- 2×1-reconstructed Si(001), otherwise H-terminated, reaction SiH3* + H* → SiH2* + H2(g) (elimination from an adsorbed fragment; the group's H leaves with the other site's H) at the two atoms of one dimer (Ge-SiH3 and Ge-H), 2.36 nm² simulation cell: RPBE//r²SCAN+rVV10 (remark: not checked against measurements) reaction energy (to the separated products, at the best site found) 1.01 eV
- Al$_3$Pt$_2$ [#164], Pt-rich by 0.2 at.%: r²SCAN + transition-state theory with r²SCAN vibrations (remark: this method missed its lab check on diffusion in compounds; a lower path may exist) Arrhenius activation energy at 300 °C of the net-transport (not tracer) diffusivity of Al (in the basal plane) 1.98 eV, log10 of the net-transport (not tracer) diffusivity of Al in cm²/s at 100 °C (in the basal plane) -29.9, log10 of the net-transport (not tracer) diffusivity of Al in cm²/s at 300 °C (in the basal plane) -20.6, log10 of the net-transport (not tracer) diffusivity of Al in cm²/s at 400 °C (in the basal plane) -18.0, prefactor of the net-transport (not tracer) diffusivity of Al (in the basal plane) 0.0008 cm²/s, activation volume of the net-transport (not tracer) diffusivity of Al (in the basal plane) 1.42 atomic volumes
- conversion of adsorbed AlH(CH$_3$)$_2$Cl and adsorbed ScCl$_2$ into adsorbed Al(CH$_3$)$_2$Cl and adsorbed ScHCl$_2$ on Al/Sc-terminated Al$_3$Sc(111): harmonic transition-state theory on r²SCAN+rVV10//rev-vdW-DF2 (remark: the same calculation in rev-vdW-DF2 missed its lab check on barriers; the barrier may be too low, as DFT didn't follow the whole path; a lower minimum lies just before the saddle) log10 of the forward rate constant in s⁻¹ (200 °C, per site at unit coverages) 13.0, log10 of the forward rate constant in s⁻¹ (300 °C, per site at unit coverages) 13.1, log10 of the forward rate constant in s⁻¹ (400 °C, per site at unit coverages) 13.1
- gas-phase dissociation Ni(allyl)2⁻ → Ni(allyl)⁻ + allyl: ωB97M-V//ωB97X-D3(BJ) (remark: not checked against measurements) dissociation energy at 0 K 2.74 eV
- a-In–Ga–Zn–O with cation ratio In:Ga:Zn = 3:1:1, In atom (bonded to 6 O; 2.67 Å from the defect) at interstitial H (charge -1; as a hydroxyl; nearest metals In at 2.7 Å, In at 2.7 Å, In at 2.9 Å, In at 3.0 Å and Ga at 3.0 Å): HSE06 on r²SCAN geometries (remark: such values missed their lab check, which had only other elements; a learned potential made the glass; metals trap two of the electrons, and in HSE06 such forms are almost never as stable as charge +1) quadrupole coupling C_Q of ¹¹⁵In -89 MHz
- threefold-coordinated N with a dangling bond (bonded to three Ga) near SiO$_2$/Al$_{0.25}$Ga$_{0.75}$N interfaces on polar Al$_{0.25}$Ga$_{0.75}$N faces, 1.1 Å into the Al$_{0.25}$Ga$_{0.75}$N from its (000-1) nitrogen-face interface with SiO$_2$ (interface 2): HISS (remark: one site in one model; shallow levels aren't counted) stable charge with the Fermi level at the VBM of Al0.25Ga0.75N 0.00 e, stable charge with the Fermi level at the CBM of Al0.25Ga0.75N -1 e
- clean amorphous Al$_2$O$_3$, surface Al atom (bonded to 3 O, and to O of the adsorbate; 0.2 Å below the adsorbate-free surface's top heavy atom) beside adsorbed atomic O, adsorption density 0.90 nm⁻²: r²SCAN+rVV10 (remark: one small patch, and a learned potential made the glass) shortest bond length Al-O 1.68 Å, longest bond length Al-O 1.80 Å, bond length Al-O (to the adsorbate) 1.74 Å
- NiSi [Pnma], randomly placed B atoms on Si sites, 3.1 per 100 lattice sites, or 6% of the Si sites, atoms at rest, averaged over directions: r²SCAN + Kubo-Greenwood on PBEsol geometries (remark: not checked against measurements; the extrapolation to zero broadening is over 20% unsure) residual resistivity 10.8 μΩ cm, residual resistivity per defect concentration 3.5 μΩ cm per % of sites
- AlN$_2$Ti [#141], $\mathrm{O_{i}}$ migration, at rest O takes a site of N and pushes that atom out, in the fastest direction, within the (001) plane, under 1 bar of O2, as if the solution stayed dilute and no compound formed: RPBE + harmonic transition-state theory on rescaled r²SCAN geometries and vibrations (remark: not checked against measurements) log10 of the permeability in atoms/(m s) (100 °C) -23.1, log10 of the permeability in atoms/(m s) (400 °C) -5.1, log10 of the permeability in atoms/(m s) (800 °C) 3.3
- α-cristobalite SiO2(101) with 4.9 single silanols per nm², etch step (*CH2)2(*O)SiF + HF(g) + H2O(g) → (*CH2)(*O)SiF2 + *CH3 + H2O(g) (HF breaking the Si-C back bond, with H2O as the proton's relay; CH2 in place of two of the site's O neighbours), 1.63 nm² cell: transition-state theory on ωB97M-V//r²SCAN+rVV10 with a CCSD(T) cluster correction (remark: r2SCAN+rVV10 missed its lab check on barriers) log10 of the rate constant of crossing the barrier in s⁻¹ (from the adsorbed state, 25 °C) -27.2, log10 of the rate constant of crossing the barrier in s⁻¹ (from the adsorbed state, 250 °C) -10.4, log10 of the rate constant of crossing the barrier in s⁻¹ (from the adsorbed state, 600 °C) -1.5
- W(110) with adsorbed BH$_2$: rev-vdW-DF2 shortest bond from adsorbate B to surface W 2.17 Å, shortest bond from adsorbate H to surface W 2.12 Å, B-H bond length within the adsorbate 1.25 Å
- β-silicon carbide, $\mathrm{I_{C}}$ center, defects of charge +3, ignoring scattering from mobile carriers: PBEsol (partly with r²SCAN force constants) + T-matrix and Boltzmann transport (remark: the same calculation in r2SCAN missed its lab check on dopants that give free carriers; the defect's scattering is probably a little low; may not be converged in the phonon mesh; from a small supercell, whose images affect the defect strongly) lattice thermal conductivity at 300 K (1e17 defects/cm³) 477 W/(m K), lattice thermal conductivity at 300 K (1e18 defects/cm³) 446 W/(m K), lattice thermal conductivity at 300 K (1e19 defects/cm³) 341 W/(m K), lattice thermal conductivity at 300 K (1e20 defects/cm³) 157 W/(m K)
- amorphous InZnO_x (In/Zn = 1/3), Zn atom (with a share of the trapped electrons; neighbours O at 1.95, 1.97 and 2.10 Å; nearest metal Zn at 2.37 Å; 2.16 Å from the defect) at interstitial H (charge -1; as a hydroxyl; nearest metals Zn at 2.0 Å, Zn at 2.2 Å, Zn at 2.6 Å, In at 2.6 Å and Zn at 2.7 Å): LAK ΔSCF on r²SCAN geometries (remark: not checked against measurements; a learned potential made the glass; it may ionize in a larger cell; metals trap two of the electrons, and in HSE06 such forms are almost never as stable as charge +1; without the cell's charged background, about 0.2 eV higher per unit of positive charge) core-level Zn 2p binding-energy shift (relative to its element's mean in the defect-free film) -0.75 eV
- gaseous BMe(OMe)2: PBE0-D3(BJ) dipole moment 1.39 D, HOMO energy -8.13 eV, calculated HOMO-LUMO gap 7.94 eV, zero-point energy 333.3 kJ/mol, standard entropy at 298 K 369 J/(mol K), harmonic wavenumber of the strongest infrared band 1376 cm-1
- beta-gallium(III) oxide [#12], ($\mathrm{V_{O}}$ + $\mathrm{V_{O}}$) complex, O sites with 3 Ga ligands, mean bond length 1.91 Å, and 3 Ga ligands, mean bond length 1.87 Å, net spin moment 1 μB when the charge is +1 and 0 μB when it is 0, metastable geometry at charge 0: HSE06 (remark: one charge is never the lowest (negative U); the host also self-traps holes; such barriers missed their lab check, and real ones can be far lower) Marcus capture barrier (hole capture at charge 0) 1.01 eV
- pair of neutral Si and Rb atoms in vacuum, lowest-energy state found, with respect to the isolated atoms: scalar-relativistic PBE0 (remark: not checked against measurements) interaction energy (0.5 Å apart) 1071.1 eV, interaction energy (0.6 Å apart) 605.1 eV, interaction energy (0.7 Å apart) 365.1 eV, interaction energy (0.8 Å apart) 237.1 eV, interaction energy (0.9 Å apart) 161.7 eV, interaction energy (1 Å apart) 112.3 eV